Simulation summary

An O atom (bonded to 1 In and 3 Zn; 2.91 Å from the defect) at an O vacancy (charge +2; the missing O was bonded to 3 In and 1 Zn; nearest metals In at 2.2 Å, Zn at 2.4 Å, In at 2.4 Å, In at 2.5 Å and Zn at 2.8 Å) in amorphous oxide with a metal composition of In:Ga:Zn = 2:1:3 was studied in LAK on r2SCAN geometries (remark: such values missed their lab check; a learned potential made the glass; the sign means little, as η is near 1), where its nuclear quadrupole coupling constant C_Q of ¹⁷O equals -2.40 MHz. A Cl atom (bonded to Hf, and to Pt of the surface; one of 3 alike) of intact adsorbed HfCl4 on Pt(111) (clean surface) (at a coverage of 0.94/nm²) was studied in RPBE ΔSCF on r2SCAN+rVV10 geometries (remark: not checked against measurements), where its BE(Cl 2p3/2) + Φ(adsorbate-free surface) − BE(Cl 2p3/2, Cl bonded to Hf in HfCl4 gas) equals -2.42 eV. Within HSE06, Zn on Sn's site in rutile SnO2 (P42/mnm) (net spin 1 μB at charge -1 and 0 μB at charge -2) is found to have a (-1/-2) defect level above the top of the valence band of 1.23 eV and a (-1/-2) defect level below the bottom of the conduction band of 1.63 eV. gaseous Ni(allyl)(hfac) (name: (allyl)(hexafluoroacetylacetonato)nickel) was studied in binary-encounter-Bethe (BEB) theory on G0W0 levels//ωB97X-D3(BJ) (remark: not checked against measurements), where its total electron impact ionisation cross-section at 70 eV equals 28.3 Å², its total electron impact ionisation cross-section at 100 eV equals 29.6 Å², its total electron impact ionisation cross-section at 200 eV equals 26.4 Å², its total electron impact ionisation cross-section at 500 eV equals 17.2 Å² and its total electron impact ionisation cross-section at 1000 eV equals 10.9 Å². Within PBE0-D3(BJ)//ωB97X-D3(BJ), NbI5 + BCl3 → NbClI4 + BCl2I (gas-phase ligand exchange) (remark: not checked against measurements) is found to have an enthalpy change from reactants to products at 298 K of 21.3 kJ mol⁻¹. Within r2SCAN+rVV10, the band of the umbrella of CH3 bonded to Si (3 modes per cell) at the reacting site after the step Hf-O-H* + SiMe3(NMe2) → Hf-O-SiMe3* + HNMe2 (earlier: HfCl4 binds at O-H and loses Cl as HCl, then H2O replaces the grafted group's Cl with OH, releasing HCl (three times)) on α-cristobalite SiO2(101) with 4.9 single silanols per nm² (1.6 nm² cell) (remark: not checked against measurements; the product may have lower forms) is found to have an infrared intensity per cell for polarization perpendicular to the surface of 48 km/mol. Within harmonic transition-state theory on RPBE//rev-vdW-DF2, Si2H6* → SiH3SiH2* + H* on Mo(321) already carrying 5.4 × 10¹⁴ Si adatoms/cm² (1.11 nm² of surface per periodic cell) (remark: a bond is so stretched that an adsorbate may be little more than its pieces) is found to have a log10 k_b (s⁻¹ per site, unit coverages) at 300 °C of 5.3. Within harmonic transition-state theory on optB88-vdW//rev-vdW-DF2, the reaction Al(C2H5)3* → Al(C2H5)2* + C2H5* on the Al/Rh termination of RhAl(110) precovered by F at 9.9 per nm² (1.01 nm² of surface per periodic cell) (remark: the same calculation in rev-vdW-DF2 missed its lab check on clean surfaces' barriers; the layer has a lower arrangement that the search missed; the surface itself rearranges; counts from the reactant's rearranged layer; the top may be too high, as its layer is in a higher form than the reactant's; the search may have missed a lower arrangement of the layer; may include a further rebuilding of the surface; any barrier to entering the layer is left out; may be too fast, as any rise to the separated fragments isn't counted) is found to have a log10 of the reactive sticking coefficient at 300 °C, neglecting site blocking by the layer of 0.0. Within rev-vdW-DF2, an ordered monolayer of the sulfonic acid C18H38O3S (R-SO3H → RSO3* + H*, R = octadecyl, H* on a surface anion) on pristine (010) surface of β-Ga2O3 (packing density 1.46 molecules/nm², 1 per supercell) is found to have a gauche defect count of the molecular tails of 0 per cell, an avg. no. of bonds to substrate of 2 per molecule and an average adsorbate–substrate bond length d(O–Ga) of 1.95 Å. AlCl3 adsorbed on Al-terminated θ-CuAl2(001) precovered with 2.2 dimethylaminopropoxide groups per square nanometre (1.83 nm² cell, dmap: 1-dimethylamino-2-propoxide) was studied in r2SCAN+rVV10//rev-vdW-DF2 (remark: the same calculation in rev-vdW-DF2 missed its lab check on clean surfaces; the surface itself rearranges; the layer rearranges into a higher form than its reference, and a lower one may exist), where its adsorption energy ΔE_ads (exothermic negative) equals -2.21 eV. Within RPBE//rev-vdW-DF2, Al/Ru-terminated RuAl(110) with adsorbed Al(C2H5)2Cl (remark: the same calculation in rev-vdW-DF2 missed its lab check; some starts fell apart, so it may be short-lived) is found to have an adsorption energy ΔE_ads (exothermic negative) of -0.75 eV and a formation energy ΔE_f with respect to solid aluminum and gaseous CH4, HCl and H2 of 1.39 eV. A Ga atom (with a share of the trapped electrons; neighbours O at 1.83, 1.88 and 1.90 Å; nearest metal In at 2.95 Å; 2.68 Å from the defect) at an O vacancy holding one H (charge -1; as H on metal; the missing O was bonded to 4 In; nearest metals In at 2.1 Å, In at 2.2 Å, In at 2.3 Å, In at 2.4 Å and Ga at 2.7 Å) in a-InGaO (In:Ga = 2:1) was studied in r²SCAN (remark: not checked against measurements; a learned potential made the glass; it may ionize in a larger cell; metals trap two of the electrons, and in HSE06 such forms are almost never as stable as charge +1; without the cell's charged background, about 0.2 eV higher per unit of positive charge; with the core hole its sign may differ), where its ΔE_B(Ga 1s, initial state) with respect to the pristine-film Ga average equals -0.18 eV and its Ga 1s binding energy shift in the initial-state approximation, relative to the same atom without the defect equals 0.14 eV. A Si–Si defect pair (Si_Al–Si_Al) in w-AlN (charge 0, C1 but nearly Cs symmetry, atom: the defect's Si with the longer distance to its nearest N, with 3 N and 2 Al as neighbours) was studied in r²SCAN, where its Einstein frequency along the stiffest axis (all other atoms fixed) equals 554 cm-1, its Einstein wavenumber along the intermediate principal axis (all other atoms fixed) equals 537 cm-1 and its lowest principal Einstein frequency of the atom with the rest of the lattice held fixed equals 426 cm-1. A Nb–Al defect pair (Nb_Hf–Al_Hf) in monoclinic HfO2 (most favourable atomic arrangement for each defect charge) was studied in HSE06 (remark: the supercell may bias an open shell's anisotropy; not checked against measurements), where its change in formation energy per unit tensile biaxial strain in the (001) plane for charge state -1 with the Fermi level at the valence band maximum equals 196 meV/% and its strain coefficient of the formation energy for uniaxial stress along [100], tension positive, charge state q = -1, E_F = VBM equals 4 meV/%. Within r2SCAN+rVV10 on rescaled r2SCAN geometries, diffusion of interstitial Ar in Ti (#194) (remark: not checked against measurements) is found to have an E_m in the (001) plane (w/o ZPE) of 0.96 eV and an E_m in the (001) plane (incl. r2SCAN ZPE) of 0.94 eV. Within RPBE//rev-vdW-DF2, SiH3Cl/TaSi2(10-12) (Si termination, CH3 precoverage 7.9 nm⁻²) (1.53 nm² of surface per periodic cell) (remark: the same calculation in rev-vdW-DF2 missed its lab check on clean surfaces; the surface itself rearranges; an adsorbed state may be short-lived; it may split as it lands; the layer has a lower arrangement that the search missed) is found to have an adsorption energy ΔE_ads (exothermic negative) of 0.89 eV and a change in adsorption energy relative to the clean surface (positive = weaker binding) of 1.08 eV. Within PBEsol + non-self-consistent spin-orbit coupling on rescaled r2SCAN geometries, a freestanding 0.59-nm-thick (001)-oriented thin film of TaAs (#109) (4 atomic planes, different top and bottom terminations (top: Ta), ordered array of 8.4 H adatoms per nm² on the upper surface, at 300 K, current flow in the poorer-conducting in-plane ⟨100⟩ direction) (remark: not checked against measurements; functionals differ widely on its moments; run without spin, though it may be magnetic) is found to have a G_ball/W of 3.38 G₀/nm, a ballistic conductance per unit cross-sectional area of 0.450 ×10¹⁵ S/m², a bulk-normalized ballistic conductance per area of 13.6 and a conductivity ratio σ/σ_bulk assuming equal, constant relaxation times of 8.51. Within r2SCAN+rVV10, one triplet O2 molecule in amorphous Si44O66 (SiOₓ, x = 1.5) (at one cell's bottleneck, in a ring of 7 Si and 7 O atoms, centred 2.32 Å from the nearest atom of the undisturbed glass, closest contact O to O 2.50 Å) (remark: the glass is a bond-switching model; the search can miss sites where the gas takes an electron or reacts) is found to have a length of the jump through the saddle point of 5.1 Å, a largest shift in position of a glass atom from before to after the hop of 0.4 Å, a single-jump E_a from the less stable side (coarser settings) of 0.57 eV and a single-jump E_a from the more stable side (coarser settings) of 0.58 eV. Within r2SCAN+rVV10, the etch step SF4(g) → F (on 2 Zn) + SF3 (on 1 O) (SF4 breaking its S-F bond) on wurtzite-phase ZnO (10-10) surface without adsorbates (computational cell spanning 1.34 nm² in the surface plane) (remark: not checked against measurements; the adsorbed state is a chemically bound adduct; the path starts from an adduct) is found to have a pre-reaction adsorption energy (negative = favorable) of -1.50 eV. Within DD-r2SCAN, a vanadium substitutional on Hf in hafnon (HfSiO4) (net magnetization 1 μB (q = 0), 2 μB (q = -1)) is found to have a (0/-1) defect level above the top of the valence band of 2.79 eV and a (0/-1) defect level below the bottom of the conduction band of 5.79 eV. a Ga dangling bond (backed by three N) with added F near the interface of Si3N4 on the polar faces of GaN (0.6 Å into the GaN from interface 1, the Ga face, (0001), of GaN against Si3N4) was studied in r²SCAN (remark: one site in one model; the site was built around H, so may be tight; a lower structure may be missing; not checked against measurements), where its E_b(F) at constant q = 0 (vs. free F atom, E_b > 0 means bound) equals 5.80 eV, its energy cost of removing the bound F as a free atom with the Fermi energy at the valence band edge E_v of GaN equals 3.92 eV, its energy cost of removing the bound F as a free atom with E_F at mid-gap of GaN equals 5.10 eV and its fluorine binding energy referenced to the isolated atom in the n-type limit (Fermi energy at the CBM of GaN, positive if favorable) equals 5.80 eV. Within r²SCAN, a Se substitutional on O in HfZrO4 (#4) (ordered alloy, Wyckoff position 2a, neighbors: 2 Zr + 1 Hf + 1 O, mean distance 2.21 Å) (remark: this charge state isn't settled) is found to have a selenium Bader net charge at a total defect charge of -1 of -1.03 e. Within PBEsol at r2SCAN's lattice, Fe on Ga's site next to interstitial Be in wurtzite GaN (P63mc) (charge +2, Cs symmetry, local vibrational mode: the 2nd highest of 5) is found to have a harmonic vibrational wavenumber of 807 cm-1. Within DD-r2SCAN, a Ti–N defect pair (Ti_Zr–N_O) in monoclinic ZrO2 (most favourable atomic arrangement for each defect charge) (remark: not checked against measurements) is found to have a relaxation volume ΔV_rel of the -1 charge state, Fermi energy at the valence band edge of -2.4 Å³, a charge-state -1 relaxation volume, Fermi level pinned to the conduction band edge of -2.7 Å³, a change in formation energy per unit tensile biaxial strain in the (001) plane for charge state -1 with the Fermi level at the valence band maximum of 75 meV/% and a strain coefficient of the formation energy for uniaxial stress along [100], tension positive, charge state q = -1, E_F = VBM of -22 meV/%. Si on In's site next to interstitial H in zinc-blende InP (F-43m) (charge +1, spin 1/2, about C3v symmetry, nucleus: In with 4 P at 2.55 to 2.56 Å, 6.23 Å from the atom with the most spin, mean of 3 alike) was studied in HSE06 (remark: this charge is never the stable one; the isotropic part lacks core polarization), where its ¹¹⁵In HFC tensor principal value closest to zero equals 25.8 MHz, its principal ¹¹⁵In hyperfine coupling constant of intermediate magnitude equals 25.9 MHz and its ¹¹⁵In hyperfine A-tensor eigenvalue with the largest absolute value equals 31.8 MHz. Within r²SCAN, Al_i at the (11-21) twin boundary in WC-type TaN (0.66 nm² per solute atom) (remark: not checked against measurements; the host has moments that may be an artifact) is found to have a Δ(2γ_int) per solute atom in the Rice-Wang model, solute at its most stable site on either fracture surface (negative = embrittling) of -4.35 eV, a ΔW_sep (solute at its lowest-energy fracture-surface site) of -1.06 J/m^2 and an energy to transfer the solute from an interstitial site in bulk TaN to its most stable site on either fracture surface of -10.06 eV. H interstitial in amorphous In-Hf-O (In:Hf = 5:1) (155-atom model no. 3) was studied in DD-PBE0 + transition-state theory with r2SCAN prefactors (remark: a learned potential made the glass; the activation energy is too high, to judge by measurements on In-Ga-Zn oxides), where its diffusion activation energy of the defect (charge state +1, 100–400 °C) equals 1.15 eV and its base-10 logarithm of the diffusivity prefactor D_0 in cm²/s in the +1 charge state, 100–400 °C equals -1.5. Within r2SCAN+rVV10, the reaction Si-O + HBr → Si-Br + H-O of one molecule with one Si-O bond in amorphous Si40O70 (SiOₓ, x = 1.75) (at one 1.65 Å bond picked for a low transition state, with the attacked Si bonded to 3 O and 1 Si, and the leaving O to 2 Si at an angle of 135° to the bond, with the molecule beside it, before it reacts) (remark: the glass is a bond-switching model) is found to have a Si–O distance (attacked atom to leaving atom) of 1.66 Å, a distance between the attacked Si and the Br of the molecule of 3.57 Å, a distance between the Br of the molecule and the transferred H of 1.45 Å and an interatomic distance between the departing O and the migrating H of 2.84 Å. Within TASK, V_O with added F near the a-Al2O3/a-SiO2 interface (0.5 Å into the a-Al2O3 from interface 2) (remark: one site in one model; shallow levels aren't counted) is found to have a preferred charge state for a Fermi level at the valence band top of amorphous Al2O3 of 1 e and a stable charge q with the Fermi energy at the amorphous Al2O3 conduction-band edge of -1 e. S diffusion along the coincidence interface of Rh(111) with Al-terminated α-Al2O3(0001) (commensurate 3:1 interface supercell, rotated 30°, Al2O3 strained -2.2%/-2.2%) was studied in r²SCAN (remark: this method missed its lab check; an idealized interface; the cell's two interfaces act on each other across the thin layer), where its E_seg relative to the most stable bulk Rh site (negative = bound) equals -1.15 eV. Within optB88-vdW on rev-vdW-DF2 geometries, an ordered monolayer of the thiol C11H22S (R-SH → RS* + ½ H2, R = undec-10-enyl) on unmodified copper (100) (packing density 5.26 molecules/nm², 2 per supercell) (remark: not checked against measurements; noisy by about 0.05 eV) is found to have a WF of the uncoated surface of 4.85 eV. Within LAK on r2SCAN geometries, a Zn atom (bonded to 5 O; to 4 O without the defect; 3.35 Å from the defect) at interstitial H (charge -1; as a hydroxyl; nearest metals Zn at 2.4 Å, In at 2.7 Å, In at 3.1 Å, Ga at 3.1 Å and Ga at 3.2 Å) in amorphous oxide with a metal composition of In:Ga:Zn = 4:1:1 (remark: such values missed their lab check; a learned potential made the glass; it may ionize in a larger cell; metals trap two of the electrons, and in HSE06 such forms are almost never as stable as charge +1; includes a lasting rearrangement of the glass) is found to have a ⁶⁷Zn quadrupole coupling C_Q (eQV_zz/h) of 16.3 MHz.